DFT results

With r²SCAN+rVV10, we obtain for Ga4Se in I4/m, no. 87 a density ρ of 6.24 g/cm^3, a decomposition energy ΔEd (compound minus competing phases) of 342 meV atom⁻¹, an atomisation energy per atom of 2.89 eV/atom and a total density of states (TDOS) at EF of 0.32 per eV per atom.
With r2SCAN, we obtain for yttrium indate in Ibca, no. 73 a density ρ of 5.95 g/cm^3, a decomposition energy ΔEd (compound minus competing phases) of 42 meV atom⁻¹ and an atomisation energy per atom of 5.83 eV/atom.
With r²SCAN+rVV10, we obtain for Hg2BeTe3 in Cmc21 a density ρ of 7.34 g/cm^3, a decomposition energy ΔEd (compound minus competing phases) of 13 meV atom⁻¹ and an atomisation energy per atom of 2.38 eV/atom.
Calculations on AuNiRb2O4 in Amm2, no. 38 with r2SCAN yield a density ρ of 4.93 g/cm^3, a decomposition energy ΔEd (compound minus competing phases) of 19 meV atom⁻¹ and an atomisation energy per atom of 3.71 eV/atom.
With r2SCAN, we obtain for LaCoSb2 in P4/nmm a density ρ of 7.39 g/cm^3, a decomposition energy ΔEd (compound minus competing phases) of 85 meV atom⁻¹, an atomisation energy per atom of 4.17 eV/atom and a total density of states (TDOS) at EF of 0.42 per eV per atom.
Calculations on Cu3Si2 in R-3m, no. 166 with r2SCAN yield a density ρ of 6.72 g/cm^3, a decomposition energy ΔEd (compound minus competing phases) of 187 meV atom⁻¹, an atomisation energy per atom of 4.08 eV/atom and a total density of states (TDOS) at EF of 0.26 per eV per atom.
With r²SCAN+rVV10, we obtain for KAg3TeSe in P-1 a density ρ of 6.17 g/cm^3, a decomposition energy ΔEd (compound minus competing phases) of 23 meV atom⁻¹ and an atomisation energy per atom of 3.05 eV/atom.
With r²SCAN+rVV10, we obtain for Ga5As3Te3 in Cm, no. 8 a density ρ of 5.55 g/cm^3, a decomposition energy ΔEd (compound minus competing phases) of 26 meV atom⁻¹ and an atomisation energy per atom of 3.28 eV/atom.
With r2SCAN, we obtain for Sb2O(SO4)2 in P41212 a density ρ of 3.90 g/cm^3, a decomposition energy ΔEd (compound minus competing phases) of -9 meV atom⁻¹ and an atomisation energy per atom of 4.22 eV/atom.
Calculations on BeCdSe2 in Pna2_1, no. 33 with r2SCAN yield a density ρ of 5.22 g/cm^3, a decomposition energy ΔEd (compound minus competing phases) of 26 meV atom⁻¹ and an atomisation energy per atom of 3.31 eV/atom.
With r2SCAN, we obtain for cristobalite-type BAsO4 in I-4 a density ρ of 3.63 g/cm^3, a decomposition energy ΔEd (compound minus competing phases) of -50 meV atom⁻¹ and an atomisation energy per atom of 5.18 eV/atom. When it is measured, the density is 3.642 g/cm³.
Calculations on Cu16Mg6Si7 in Fm-3m, no. 225 with r2SCAN yield a density ρ of 5.81 g/cm^3, a decomposition energy ΔEd (compound minus competing phases) of -13 meV atom⁻¹, an atomisation energy per atom of 3.82 eV/atom and a total density of states (TDOS) at EF of 0.19 per eV per atom. In experiments on it, the density is 5.57 g/cm³ (Th6Mn23 type).
With r2SCAN, we obtain for Zn4YCa in Imm2, no. 44 a density ρ of 5.37 g/cm^3, a decomposition energy ΔEd (compound minus competing phases) of 5 meV atom⁻¹, an atomisation energy per atom of 2.40 eV/atom and a total density of states (TDOS) at EF of 0.55 per eV per atom.
Calculations on ScLuN2 in R-3m, no. 166 with r2SCAN yield a density ρ of 8.35 g/cm^3, a decomposition energy ΔEd (compound minus competing phases) of 22 meV atom⁻¹ and an atomisation energy per atom of 6.59 eV/atom.
Calculations on thorium orthogermanate in I4_1/a, no. 88 with r2SCAN yield a density ρ of 7.99 g/cm^3, a decomposition energy ΔEd (compound minus competing phases) of -8 meV atom⁻¹ and an atomisation energy per atom of 6.54 eV/atom. When it is measured, the density is 8.05 g/cm³ (scheelite (α), X-ray density).
With r²SCAN+rVV10, we obtain for tin(II) tetrachloroaluminate in C2/c, no. 15 a density ρ of 2.49 g/cm^3, a decomposition energy ΔEd (compound minus competing phases) of 10 meV atom⁻¹ and an atomisation energy per atom of 3.62 eV/atom.
With r²SCAN+rVV10, we obtain for delafossite LuAgO2 in R-3m a density ρ of 8.48 g/cm^3, a decomposition energy ΔEd (compound minus competing phases) of 10 meV atom⁻¹ and an atomisation energy per atom of 5.86 eV/atom.
Calculations on SnCu2Te2S in Imm2, no. 44 with r2SCAN yield a density ρ of 5.76 g/cm^3, a decomposition energy ΔEd (compound minus competing phases) of 42 meV atom⁻¹, an atomisation energy per atom of 3.32 eV/atom and a total density of states (TDOS) at EF of 0.17 per eV per atom.
Calculations on InGaS3 in P61 with r²SCAN+rVV10 yield a density ρ of 3.99 g/cm^3, a decomposition energy ΔEd (compound minus competing phases) of 6 meV atom⁻¹ and an atomisation energy per atom of 3.76 eV/atom.
Calculations on Cr5Sr5O14 in Cm, no. 8 with r²SCAN+U yield a density ρ of 5.07 g/cm^3, a decomposition energy ΔEd (compound minus competing phases) of 15 meV atom⁻¹ and a total density of states (TDOS) at EF of 0.32 per eV per atom.
With r2SCAN, we obtain for NdTeF in P4/nmm, no. 129 a density ρ of 7.17 g/cm^3 and a decomposition energy ΔEd (compound minus competing phases) of 46 meV atom⁻¹.
Calculations on ZnAlAsSe in R3m with r2SCAN yield a density ρ of 4.49 g/cm^3, a decomposition energy ΔEd (compound minus competing phases) of 1 meV atom⁻¹ and an atomisation energy per atom of 3.35 eV/atom.
Calculations on antimony telluride iodide in C2/m, no. 12 with r²SCAN+rVV10 yield a density ρ of 5.83 g/cm^3, a decomposition energy ΔEd (compound minus competing phases) of -27 meV atom⁻¹ and an atomisation energy per atom of 2.51 eV/atom. In the lab, SbTeI (Pnma) shows a density of 5.96 g/cm³ (298 K, X-ray).
With r²SCAN+rVV10, we obtain for In2DyLaO6 in Pmn2_1, no. 31 a density ρ of 7.79 g/cm^3 and a decomposition energy ΔEd (compound minus competing phases) of 18 meV atom⁻¹.
Calculations on Sc3SeS2 in P6_3/mmc, no. 194 with PBEsol yield a density ρ of 4.31 g/cm^3, a decomposition energy ΔEd (compound minus competing phases) of 31 meV atom⁻¹ and a total density of states (TDOS) at EF of 0.64 per eV per atom.
With r2SCAN, we obtain for InCdAsS in Pmn2_1, no. 31 a density ρ of 5.15 g/cm^3, a decomposition energy ΔEd (compound minus competing phases) of 19 meV atom⁻¹ and an atomisation energy per atom of 2.90 eV/atom.
With r2SCAN, we obtain for IGZO in R3m, no. 160 a density ρ of 6.37 g/cm^3, a decomposition energy ΔEd (compound minus competing phases) of 23 meV atom⁻¹ and an atomisation energy per atom of 4.43 eV/atom. As measured, ZnInGaO4 (R-3m) has a density of 6.1 g/cm³ (single crystal, epitaxial film, X-ray reflectivity).
With r²SCAN+rVV10, we obtain for SnPd2K2 in Immm, no. 71 a density ρ of 5.07 g/cm^3, a decomposition energy ΔEd (compound minus competing phases) of 118 meV atom⁻¹, an atomisation energy per atom of 3.06 eV/atom and a total density of states (TDOS) at EF of 0.50 per eV per atom.
With r2SCAN, we obtain for ScHf3N2 in P-3m1 a density ρ of 10.79 g/cm^3, a decomposition energy ΔEd (compound minus competing phases) of 100 meV atom⁻¹, an atomisation energy per atom of 6.79 eV/atom and a total density of states (TDOS) at EF of 0.79 per eV per atom.
Calculations on Li2OHI in Pnma, no. 62 with r²SCAN+rVV10 yield a density ρ of 2.81 g/cm^3, a decomposition energy ΔEd (compound minus competing phases) of -3 meV atom⁻¹ and an atomisation energy per atom of 3.53 eV/atom.
With r2SCAN, we obtain for MgAl2GeN4 in I-42m a density ρ of 3.89 g/cm^3, a decomposition energy ΔEd (compound minus competing phases) of 38 meV atom⁻¹ and an atomisation energy per atom of 5.14 eV/atom.
Calculations on beta-sodium metagallate with r²SCAN+rVV10 yield a density ρ of 4.00 g/cm^3, a decomposition energy ΔEd (compound minus competing phases) of 10 meV atom⁻¹ and an atomisation energy per atom of 4.56 eV/atom. Measurements on it find a density of 3.91 g/cm³ (β-NaFeO2 type).